r2SCAN run on AgTiCd4Li4 (No. 83) (remark: doubtful: the cell and its end members may not have kept one structure) finished: energy of mixing from Li2Cd2Ag and Li2Cd2Ti in the P4/m structure = 72.92 meV/atom